Computed values

We ran rSCAN on Ca4SiI2Br2 [P-42m] (remark: doubtful: it includes the strain energy of another functional's geometry) and found that its mixing enthalpy with respect to P-43m Ca4SiBr4 and P-43m Ca4SiI4 is -2.542 meV atom⁻¹.